First-principles data

a-MoO₃ with 4.1 OH/nm² (Mo native oxide model), reaction RuCp2 → C10H9Ru* + H* (by C-H scission, and then H2O leaves to the gas, taking the surface's OH with it; RuCp2 = bis(cyclopentadienyl)ruthenium), surface cell area 1.46 nm² by optB88-vdW//r2SCAN+rVV10 (remark: r2SCAN+rVV10 missed its lab check on barriers; a lower path may exist; a spin crossing wasn't calculated; a structure isn't fully relaxed; from a constrained structure, not a true saddle; its electronic state is in doubt; one patch of a glass that a learned potential made; the path was followed in a higher electronic state) → ΔE‡ relative to the separated reactants 0.24 eV
H/Ge(100)-(2×1) at one H per dimer atom, reaction Ge-H* + SnCl4 → Ge-SnCl3* + HCl, surface cell area 1.28 nm² by ωB97M-V//r2SCAN+rVV10 (remark: r2SCAN+rVV10 missed its lab check on barriers; an approximate top, which may be no true saddle) → ΔE‡ relative to the separated reactants 0.90 eV
methyl-terminated amorphous SiO₂ with residual OH (2.8 Si-CH₃ and 1.4 OH per nm²), a model of SiOCH, reaction O-[C3H9Si]* + NiCp2 → O-Ni(C5H5)* + [C3H9Si]C5H5 (NiCp2 = bis(cyclopentadienyl)nickel) at a full inhibitor layer of (dimethylamino)trimethylsilane (bound by SiMe3(NMe2) + H* → SiC3H9* + C2H7N; 0.7 per nm²), surface cell area 1.45 nm² by optB88-vdW//r2SCAN+rVV10 (remark: not checked against measurements; an unconfirmed saddle; its electronic state is in doubt; one patch of a glass that a learned potential made; the slab may have a lower form) → ΔE‡ relative to the separated reactants 2.00 eV, activation energy E_a referenced to the adsorbed state 2.77 eV
amorphous Al₂O₃ with 7.2×10¹⁴ OH/cm², reaction O-H* + InCp → O-In* + CpH (InCp = (cyclopentadienyl)indium) at a full inhibitor layer of (dimethylamino)trimethylsilane (bound by SiMe3(NMe2) + H* → SiC3H9* + C2H7N; 2.7 per nm²), less one molecule per cell,, surface cell area 1.11 nm² by HSE06-D3(BJ)//r2SCAN+rVV10 (remark: not checked against measurements; one patch of a glass that a learned potential made; the slab has a lower form) → ΔE‡ relative to the separated reactants -0.10 eV, activation energy E_a referenced to the adsorbed state 0.89 eV, E_TS(inhibited) − E_TS(uninhibited), each at its best site 0.04 eV, ΔE, separated reactants → adsorbed products -1.27 eV, overall energy change of reaction from isolated reactants to isolated products -0.60 eV
amorphous HfO₂ with 6.7×10¹⁴ OH/cm², reaction O-H* + HfCp(NMe2)3 → O-Hf(C5H5)(NMe2)2* + HNMe2 (HfCp(NMe2)3 = (cyclopentadienyl)tris(dimethylamido)hafnium) at a full inhibitor layer of 1-octanethiol (bound by OctSH + OH* → C8H17S* + H2O; 4.2 per nm²), less one molecule per cell,, surface cell area 1.19 nm² by ωB97M-V//r2SCAN+rVV10 (remark: not checked against measurements; a surface atom is drawn up, over an unknown barrier; one patch of a glass that a learned potential made; the top may be a constrained point on the way into the layer) → ΔE‡ relative to the separated reactants 1.09 eV, E_TS(inhibited) − E_TS(uninhibited), each at its best site 2.90 eV
bare W(110), reaction AlMe3 → AlMe2* + Me* (AlMe3 = trimethylaluminium) at a full inhibitor layer of aniline (bound by aniline → C6H6N* + ½ H2; 2.7 per nm²), less one molecule per cell,, 1.48 nm² cell by r2SCAN+rVV10 (remark: not checked against measurements) → ΔE‡ relative to the separated reactants -1.97 eV, activation energy E_a referenced to the adsorbed state 0.11 eV, ΔE, separated reactants → adsorbed products -2.33 eV
bare Ru(0001) surface, reaction [C8H17S]* + RuO4 → [C8H17S]ORuO3* at a full inhibitor layer of 1-octanethiol (bound by OctSH → C8H17S* + ½ H2; 5.7 per nm²), surface cell area 1.57 nm² by r2SCAN+rVV10 (remark: not checked against measurements; the top may be a constrained point on the way into the layer) → ΔE‡ relative to the separated reactants 0.09 eV
bare Cu(111) surface, reaction HfCl4 → HfCl3* + Cl* at a full inhibitor layer of p-toluidine (bound by toluidine → C7H8N* + ½ H2; 4.0 per nm²), surface cell area 1.48 nm² by rev-vdW-DF2//r2SCAN+rVV10 (remark: not checked against measurements; the inhibitors move aside, over an unknown barrier; the top may be a constrained point on the way into the layer) → ΔE‡ relative to the separated reactants 0.87 eV, E_TS(inhibited) − E_TS(uninhibited), each at its best site 1.51 eV